Computed values

Formula; Case; Theory; Remark; Result
1.0×10²¹ cm⁻³ N-doped SiC (polytype 4H, P63mc, Si-site dopant fraction 2.08%); periodic array of neutral dopants, site beside 4 C (hexagonal), at the undoped r2SCAN lattice, site symmetry 3m, no spin-orbit coupling; r²SCAN; "not checked against measurements; another form is close in energy, and other methods may prefer it"; "theoretical mean in-gap impurity-band position ⟨EIB⟩ − E_VBM (majority spin) 1.01 eV; theoretical lower edge of the majority-spin in-gap impurity band relative to the VBM 1.00 eV; theoretical height of the majority-spin in-gap dopant band top above the VB edge 1.02 eV; degree of filling of the spin-majority impurity band in the forbidden gap 100 %; N site-projected character of the majority-spin impurity band (IB) within the bandgap 35 %; weight of the majority-spin in-gap impurity band on the neighbors of N 32 %"
monoclinic β polymorph of Ga₂O₃ (C2/m) with Ga-site Nb doping (site fraction 4.17%, dopant density 1.6×10²¹/cm³); periodic array of neutral dopants, site beside 6 O, at the undoped r2SCAN lattice, site symmetry m, no spin-orbit coupling; LAK on r²SCAN geometries; "not checked against measurements; dopant states pin the Fermi level, so the carrier count is an estimate"; "theoretical mean in-gap impurity-band position ⟨EIB⟩ − E_VBM (majority spin) 3.37 eV; theoretical lower edge of the majority-spin in-gap impurity band relative to the VBM 3.29 eV; theoretical height of the majority-spin in-gap dopant band top above the VB edge 3.41 eV; degree of filling of the spin-majority impurity band in the forbidden gap 100 %; Nb site-projected character of the majority-spin impurity band (IB) within the bandgap 82 %; weight of the majority-spin in-gap impurity band on the neighbors of Nb 9 %"